{"formula": "NaMoTl2F6", "sg": "Fm-3m, No. 225", "xc": "r²SCAN", "formation enthalpy [eV/atom]": -2.50}
{"formula": "Zr3PtNiAgAl3", "sg": "P-62m, No. 189", "xc": "r²SCAN-L", "density of electronic states g(E) within roughly 0.4 eV on either side of the Fermi level [states/eV per atom]": 0.542}